Computed values

Q: What does r²SCAN+rVV10 give for BaB2S4 (R-3)?
A: The electron mass m* in the basal (ab) plane is 1.7 m_0 and the conduction-band effective mass along c is 1.8 m_0.

Task: estimate the r²SCAN+U result for Mg2Mn2O9Ta2 (#165).
Answer: electron mass m* in the basal (ab) plane 2.2 m_0 and conduction-band effective mass along c 1.1 m_0

Task: estimate the r²SCAN+rVV10 result for Cs2PaS6Y2 (#12).
Answer: electron effective mass at 20° from [101] 1.1 m_0, effective mass of electrons along the crystallographic b axis 1.3 m_0 and electron effective mass at 8° from [10−1] 1.4 m_0

Q: What does DFT (r2SCAN) give for K2H7P3O9 (P-1)?
A: The effective mass of electrons at an angle of 16° to the crystallographic c axis is 2.2 m_0, the effective electron mass at 18° to the b* axis is 4.2 m_0 and the effective mass of electrons at an angle of 12° to the normal of the (100) plane is 7.5 m_0.

Q: What does DFT (r2SCAN) give for MoN2OSr (#1)?
A: The me* (22° from [100]) is 0.59 m_0, the electron effective mass at 21° from [1−1−1] is 1.2 m_0 and the effective electron mass at 25° to the b* axis is 22 m_0.

Task: estimate the r²SCAN+rVV10 result for Cl8H2RuTl (#2).
Answer: electron effective mass at 21° from [1−10] 8.3 m_0 and electron effective mass at 19° from [110] 14 m_0

Q: What does r²SCAN+rVV10 give for BrCl8Pu2 (#2)?
A: The effective mass of electrons along the crystallographic b axis is 5.7 m_0 and the effective mass of electrons at an angle of 8° to the normal of the (100) plane is 49 m_0.

Task: estimate the r²SCAN+U result for Ba3MnO9Ru2 (#164).
Answer: electron mass m* in the basal (ab) plane 4.5 m_0

Q: What does r²SCAN+rVV10 give for Ga2GeBr8 (C2/m)?
A: The effective mass of electrons at an angle of 15° to the normal of the (100) plane is 0.45 m_0, the effective mass of electrons along the crystallographic b axis is 0.75 m_0 and the effective mass of electrons at an angle of 15° to the crystallographic c axis is 1.7 m_0.

Task: estimate the DFT (r2SCAN) result for Cu10Te4S13 (Cm).
Answer: effective mass of electrons along the crystallographic b axis 0.71 m_0, electron effective mass along a direction 5° from the reciprocal axis c* 0.73 m_0 and me* (5° from [100]) 2.6 m_0

Task: estimate the r²SCAN+U result for Bi4Fe4O15SrTi (#8).
Answer: electron effective mass along the a axis 2.3 m_0, out-of-plane (⊥ ab) electron effective mass m* 4.5 m_0 and effective mass of electrons along the crystallographic b axis 15 m_0

Q: What does DFT (r2SCAN) give for GaNbO5Pb (#15)?
A: The effective mass of electrons at an angle of 4° to the crystallographic c axis is 0.70 m_0, the effective mass of electrons along the crystallographic b axis is 3.0 m_0 and the effective mass of electrons at an angle of 4° to the normal of the (100) plane is 4.3 m_0.

Q: What does DFT (r2SCAN) give for Cu2ScGaO4 (P-3m1)?
A: The electron mass m* in the basal (ab) plane is 0.49 m_0 and the conduction-band effective mass along c is 0.59 m_0.

Task: estimate the r²SCAN+rVV10 result for Cs3Na3Bi2 (P3m1).
Answer: electron mass m* in the basal (ab) plane 0.11 m_0 and conduction-band effective mass along c 0.18 m_0

Q: What does r²SCAN+rVV10 give for Cs4La3PuTe8 (R-3m)?
A: The electron mass m* in the basal (ab) plane is 8.3 m_0.

Task: estimate the r²SCAN+U+rVV10 result for RbMoH2Cl8 (P-1).
Answer: effective mass of electrons at an angle of 11° to the normal of the (100) plane 1.5 m_0 and electron effective mass me* (2° off the b-axis) 2.5 m_0

Q: What does r²SCAN+rVV10 give for C12H10MnN4O10 (#15)?
A: The electron effective mass at 11° from [10−1] is 8.9 m_0, the effective mass of electrons along the crystallographic b axis is 11 m_0 and the electron effective mass at 4° from [101] is 11 m_0.

Q: What does DFT (r2SCAN) give for As8O18Th (#15)?
A: The effective mass of electrons along the crystallographic b axis is 3.8 m_0, the electron effective mass at 14° from [10−1] is 13 m_0 and the electron effective mass at 12° from [101] is 17 m_0.

Task: estimate the DFT (r2SCAN) result for CoRhIO6 (P-31c).
Answer: electron mass m* in the basal (ab) plane 0.87 m_0 and conduction-band effective mass along c 0.64 m_0

Q: What does r²SCAN+rVV10 give for RbK2NpS4 (P2/m)?
A: The effective mass of electrons along the crystallographic b axis is 3.6 m_0, the electron effective mass at 4° from [101] is 42 m_0 and the electron effective mass at 7° from [10−1] is 44 m_0.

Task: estimate the DFT (r2SCAN) result for F6Fr2Th (#71).
Answer: electron effective mass along the a axis 0.42 m_0, conduction-band effective mass along c 0.45 m_0 and effective mass of electrons along the crystallographic b axis 0.53 m_0

Task: estimate the DFT (r2SCAN) result for NpO6Rb6 (#148).
Answer: electron mass m* in the basal (ab) plane 1.5 m_0 and conduction-band effective mass along c 1.2 m_0

Q: What does r²SCAN+rVV10 give for C11H10O2 (#2)?
A: The electron effective mass me* (2° off the b-axis) is 4.2 m_0 and the me* (12° from [100]) is 30 m_0.

Q: What does r²SCAN+rVV10 give for Cl7TeTl3 (#8)?
A: The me* (4° from [100]) is 0.23 m_0, the effective mass of electrons along the crystallographic b axis is 0.91 m_0 and the electron effective mass along a direction 4° from the reciprocal axis c* is 2.0 m_0.